Simulation summary

Compound	Space group	Method	Result
Sc₆Mg₅Ag	Cmmm, No. 65	DFT-r2SCAN	permittivity at 633 nm (ε1) -4.0; permittivity at 633 nm (ε2) 17
MoCo2Ge3	Pmc21	DFT-r2SCAN	largest spin moment within a sphere 1.12 μB; best other order less best altermagnet -19 meV per magnetic atom
MnFeO₄	P2/c, No. 13	DFT-HSE06	calculated gap of one spin 2.56 eV
BiMgO₂F	P4mm, No. 99	DFT-HSE06	calculated least direct gap 3.98 eV; calculated band gap with spin-orbit coupling 3.17 eV; calculated least direct gap with spin-orbit coupling 3.60 eV
Nb₂RhPd	P4/mmm, No. 123	DFT-r2SCAN	interband ε2 (3 eV) 18; interband ε2 (5 eV) 12
Na₃Ac₂BiS₆	C2/m, No. 12	r2SCAN+rVV10	energy above hull 5 meV/atom; cohesive energy 4.37 eV/atom; density 4.96 g/cm³; formation energy with spin-orbit coupling -1.668 eV/atom
Ba₃Au₄Si₄	C2/m, No. 12	DFT-r2SCAN	mean Bader basin volume (Ba) 25.9 Å³; mean Bader basin volume (Au) 27.0 Å³; mean Bader basin volume (Si) 20.7 Å³
Ca6Au5In	Cmmm	DFT-r2SCAN	colour CIELAB (L*) 79; colour CIELAB (a*) 10; colour CIELAB (b*) 21; colour CIELAB (C*) 23
Sc4PtAl	F-43m	DFT-r2SCAN	magnetisation 0.090 T; spin polarisation at Fermi level 15 %
LaPtZnGe₂	P4/nmm, No. 129	DFT-r2SCAN	states at Fermi level with spin-orbit coupling 0.28 per eV per atom
Heusler YAu2In	Fm-3m	DFT-r2SCAN	elastic constant (C11) 119 GPa; elastic constant (C12) 92.8 GPa; elastic constant (C44) 32.6 GPa
HfMnCo₂Ir₂Ga₂	P-4m2, No. 115	DFT-r2SCAN	volume 13.8 Å³ per atom
BaSr₃Zr₄O₁₂	Pm, No. 6	DFT-r2SCAN	elastic constant (C44) 89.6 GPa; elastic constant (C55) 84.6 GPa; elastic constant (C66) 86.4 GPa; elastic constant (C15) -0.4 GPa; elastic constant (C25) -4.1 GPa; elastic constant (C35) -5.1 GPa
La₃NiPd₃	Imm2, No. 44	DFT-r2SCAN	electrons per atom (filled shells, La 5d) 2.1; band centre from the Fermi level (filled shells, La 5d) -2.24 eV; electrons per atom (filled shells, La 4f) 0.2; band centre from the Fermi level (filled shells, La 4f) -2.16 eV; electrons per atom (filled shells, Ni 3d) 8.9; band centre from the Fermi level (filled shells, Ni 3d) -1.54 eV
Hg₂SO₄	P2/c, No. 13	DFT-HSE06	calculated band gap 3.12 eV
Hf3Te4	C2/m	r2SCAN+rVV10	nearest neighbours (Hf–Te) 2.84 Å